DFT results

Crystal; Symmetry; Method; Remark; Energy relative to the composition-weighted average of PrMn2Si2 and PrMn2Ge2 in their I4/mmm forms [meV/atom]
PrMn2SiGe; Cmcm, no. 63; PBEsol+SOC; doubtful: the reference from which the result counts may be unsound; -4.828